Computed values

r2SCAN+rVV10 run on amorphous SiO2 with 4.1 F per nm², tetrakis(ethylmethylamido)hafnium adsorbed, 1.45 nm² cell (remark: one patch of a glass that a learned potential made; the slab has a lower form) finished: Δμ per cell on adsorption (positive for positive end outward) = 0.84 e Å, zero-point energy (ZPE) contribution to the adsorption energy = 0.14 eV, ΔS_ads (harmonic, 250 °C, 1 bar) = -265 J/(mol K)
HSE06-D3(BJ)//r2SCAN+rVV10 run on a-InGaZnO₄ with an OH site density of 6.9 sites/nm², reaction MoOCl4 → MoOCl3* + Cl*, cell footprint 1.16 nm² (remark: not checked against measurements; one patch of a glass that a learned potential made; other bonds change too; the slab has a lower form) finished: energy of the adsorbed products relative to the separated reactants = -2.47 eV